monoclinic PtSr8Si2O14 (No. 5), (1 0 0)-oriented surface, top layer O, then O and Sr, from the bulk band edges by DFT (r2SCAN) -> ionization energy 4.2 eV
cubic ordered Cd0.25Zn0.75S (No. 215), (1 1 0)-oriented surface, top layer S, then 2 Zn, from the bulk band edges by DFT (r2SCAN) -> ionization energy 6.4 eV
orthorhombic InSbS4 (No. 74), (1 0 1)-oriented surface, top layer a half-occupied layer of Sb, then 3 S, from the bulk band edges by DFT (r2SCAN) -> ionization energy 5.8 eV
trigonal MoCr2Sr3O9 (No. 164), (10-11)-oriented surface, top layer CrO2, then SrO and MoO2, from the bulk band edges by r2SCAN+U -> ionization energy 4.9 eV
cubic ordered Cd0.875Zn0.125Te (No. 216), (1 1 0)-oriented surface, top layer Te, then Cd4Te2, from the bulk band edges by hybrid DFT (HSE06) -> ionization energy 5.7 eV
Sr2Hf3O8 (C2/m), (100) surface, ending in Sr over 4 O, from the bulk band edges by hybrid DFT (HSE06) -> ionization energy 4.4 eV
tetragonal strontium copper borate (No. 121), (1 0 3)-oriented surface, top layer SrCu2B2O6, then O, from the bulk band edges by hybrid DFT (HSE06) -> ionization energy 5.7 eV
tetragonal In5AgTe8 (No. 111), (1 0 3)-oriented surface, top layer 2 Te, then In, from the bulk band edges by hybrid DFT (HSE06) -> ionization energy 5.7 eV
CsRb2SiF7 (P4/mbm), (210) surface, ending in CsF (out of CsSiF) over 2 F, Rb, F, Rb, Si (out of CsSiF), F and F, from the bulk band edges by hybrid DFT (HSE06) -> ionization energy 6.8 eV
monoclinic Pt2PdF9 (No. 5), (1 0 1)-oriented surface, top layer PtF2, then F, from the bulk band edges by DFT (r2SCAN) -> ionization energy 7.5 eV
triclinic Mg7Cu2O9 (No. 2), (1 2 -2)-oriented surface, top layer Mg7Cu2O9, then Mg7Cu2O9, from the bulk band edges by hybrid DFT (HSE06) -> ionization energy 5.3 eV
orthorhombic YBO2Te (No. 36), (1 2 0)-oriented surface, top layer Te (out of YTe), then O, B, Y (out of YTe) and O, from the bulk band edges by hybrid DFT (HSE06) -> ionization energy 5.6 eV